Calculated properties

Crystal & Case & Theory & Remark & Quadrupole coupling eQVzz/h of ⁶⁹Ga [MHz] & Net spin on the atom (in its Voronoi cell) [electrons] \\
\hline
gallium nitride & osmium-for-gallium substitution, charge +3, spin 1, about C3v symmetry, nucleus: Ga with 4 N at 1.91 to 2.09 Å, 3.24 Å from the atom with the most spin, mean of 3 alike & r²SCAN on HSE06 geometries & - & 45.2 & 0.015 \\
β-gallium(III) oxide & complex formed by a gallium vacancy and a hafnium-for-gallium substitution, charge -1, spin 1/2, on the Ga site with 4 O at a mean 1.84 Å and the Ga site with 4 O at a mean 1.84 Å, about Cs symmetry, nucleus: Ga with 4 O at 1.83 to 1.86 Å, 3.27 Å from the atom with the most spin, mean of 2 alike & PBEsol on HSE06 geometries & this charge is never the stable one & 13.6 & -0.001 \\